Simulation summary

We ran LDA on r2SCAN+rVV10 geometries on a polar Pca2_1 Hf$_{0.5}$Zr$_{0.5}$O$_2$(001) slab between the (111) faces of two platinum electrodes shorted together (8 cation layers, ordered cation arrangement, fcc platinum pseudomorphic to the film, single ferroelectric domain, abrupt junctions, P relative to centrosymmetric cubic fluorite) (remark: the same calculation in HSE06 missed its lab check; the electrode is strained by up to 5.7%; an electrode reconstructed) and found that its Schottky barrier for electrons Φ$_{Bn}$ (P away from the contact) is 2.41 eV, its E$_C$ − E$_F$ at the interface that the polarisation points towards is 2.52 eV, its hole barrier Φ$_h$ at the interface with negative bound polarization charge is 1.57 eV and its Φ$_p$ (P pointing toward the interface) is 1.45 eV.